Simulation summary

With r2SCAN meta-GGA, we obtain for Cu3MnSe4 (I-42m) an electrons per atom (filled shells, Cu 3d) of 9.6, a band centre from the Fermi level (filled shells, Cu 3d) of -2.35 eV, an electrons per atom (filled shells, Mn 3d) of 5.4, a band centre from the Fermi level (filled shells, Mn 3d) of -2.81 eV, an electrons per atom (filled shells, Se 4p) of 4.8 and a band centre from the Fermi level (filled shells, Se 4p) of -3.09 eV. Calculations on Ba2BeN2 (I4/mmm) with r2SCAN meta-GGA yield an electrons per atom (filled shells, Ba 5p) of 5.9, a band centre from the valence band top (filled shells, Ba 5p) of -12.59 eV, an electrons per atom (filled shells, N 2p) of 4.6 and a band centre from the valence band top (filled shells, N 2p) of -1.59 eV.